Simulation summary

crystal & symmetry & case & method & remark & result \\
\hline
surface-hydroxylated alpha-Al$_2$O$_3$(0001) with bridged OH groups at an areal density of 15.3 nm⁻² & - & ordered monolayer of the aminosilane C16H34F3NSi (O-H* + R-SiMe2(NMe2) → O-SiMe2R* + HNMe2, R = 12,12,12-trifluorododecyl) & rev-vdW-DF2 & this kind of calculation missed its lab check & molecular areal density of lowest energy per molecule (candidates 2.04, 2.56 and 3.41) 2.56 molecules/nm² \\
luzonite Ga$_3$AlAs$_4$ & - & manganese substitutional on gallium, an ordered alloy, with the pure elements as reservoirs & HSE06 & not converged with the cell's size; a hybrid suits this metal reservoir poorly; not checked against measurements & formation energy in the 0 charge state with the Fermi level at the valence band maximum 0.81 eV \\
quartz (SiO$_2$) & P3$_2$21 & complex formed by a magnesium substitutional on silicon and a tin substitutional on silicon, in its lowest form at each charge & HSEsol & not checked against measurements & relaxation volume (charge state -2, electron reservoir at the VBM) 26.0 Å3; relaxation volume in charge state -2 with the Fermi level at the conduction band minimum -7.4 Å3; sensitivity of the defect formation energy to biaxial tensile strain in the (001) plane, charge state -2, electron chemical potential at the VBM -122 meV/%; strain sensitivity of the defect formation energy under [100] uniaxial tensile stress, signed minimum over orientations (q = -2, Fermi level at VBM) -85 meV/%; max. dE_f/dε over orientations (uniaxial stress ∥ [100], tensile ε > 0, q = -2, E$_F$ = E$_{VBM}$) -38 meV/% \\
dissociation of adsorbed Ni(PF$_3$)$_4$ into adsorbed Ni(PF$_3$)$_3$ and PF$_3$ on the Al/Ni-terminated NiAl(110) surface bearing 11.0 H atoms per nm² & - & 1.64 nm² cell & harmonic transition-state theory on RPBE//rev-vdW-DF2 & may be too fast, as any rise to the separated fragments isn't counted; the reactant is unbound in this method, so this means little & log10 k$_{fwd}$ (s⁻¹) at 200 °C 0.3; log10 k$_{fwd}$ (s⁻¹) at 300 °C 2.7; log10 k$_{fwd}$ (s⁻¹) at 400 °C 4.4 \\
amorphous In-Ga-Zn oxide (In:Ga:Zn = 1:1:2) & - & O atom (neighbours Ga at 1.91 Å (which has 3 O), Zn at 2.11 Å (4 O), In at 2.12 Å (5 O), In at 2.31 Å (6 O); 2.36 Å from the defect) at an O vacancy (charge 0; the missing O was bonded to 1 In, 1 Ga and 1 Zn; nearest metals Ga at 1.4 Å, In at 1.8 Å, Zn at 2.4 Å, Zn at 3.2 Å and Zn at 3.3 Å), 1 eV broadening, energy scale calibrated to ZnO's measured peak & r²SCAN with a full core hole & such values missed their lab check; a learned potential made the glass & rising-edge energy at 0.25 Mb in the O K-edge absorption spectrum 531.35 eV; O K-edge XAS intensity-weighted average energy (IWAE, 528–548 eV) 538.64 eV; photon energy of the 1st of 3 absorption maxima at the oxygen K edge 532.6 eV; photon energy of O K-edge absorption peak 2 of 3 536.9 eV; O K-edge XAS peak energy E$_{peak}$ (3rd of 3) 538.8 eV \\
Si$_3$H$_8$ on Si-terminated tetragonal MoSi$_2$(112) with 8.1 preadsorbed Cl atoms per nm² & - & 1.24 nm² cell & rev-vdW-DF2 & this method missed its lab check on clean surfaces; the surface itself rearranges; the layer has a lower arrangement that the search missed; may include a further rebuilding of the surface & surface binding energy of the adsorbate, E$_b$ (negative if bound) -0.49 eV; change in adsorbate binding energy from the clean surface (positive = weakened, negative = strengthened) 0.06 eV \\
initially bare tetragonal SrTiO3(001), TiO2-ended, after replacing 5.0 O per nm² by S & - & reaction O(surface) + H2S(g) → S(surface) + H2O(g), 1.21 nm² cell & r²SCAN+rVV10 & not checked against measurements; a rebuilt layer, which a real surface needn't reach & coverage-averaged reaction energy, 0 → this coverage 0.01 eV; mean ΔE$_{rxn}$ from 2.5 nm⁻² up to this coverage 0.21 eV \\
initially bare monoclinic HfO2(-111), then modified (O replaced by 2 F: 10.7 per nm²) & - & recoil ejection of HfF5 from the surface, kick along the outward normal to the group HfF5 as a whole with ligands that it shared with its neighbours, which has 2 Hf-F and 3 F-Hf bonds to the surface and whose Hf lies 1.89 Å below the highest atom, 1.31 nm² cell at 0 K, one trajectory after a recoil of 8.789 eV, the departing fragment being the kicked atoms with any ligands that hung on them, less any that have broken away & r²SCAN molecular dynamics & may be off, as the trajectory didn't conserve energy well & kinetic energy of the leaving fragment in the normal direction, t = 318 fs 0.59 eV; kinetic energy of the leaving fragment in the normal direction, t = 383.99 fs 0.79 eV; kinetic energy of the leaving fragment in the normal direction, t = 416.76 fs 0.94 eV \\